First-principles data

compound, space group, theory, result
Ge₉Si, "I4̄m2, #119", r²SCAN, density 5.03 g/cm^3; signed distance to the hull of all other phases (positive above) 4 meV per atom; cohesive energy Ec 3.95 eV/atom
lutetium monotelluride, "P6₃/mmc, #194", r2SCAN+rVV10, density 9.26 g/cm^3; signed distance to the hull of all other phases (positive above) 15 meV per atom; cohesive energy Ec 4.86 eV/atom; DOS at EF 0.63 per eV per atom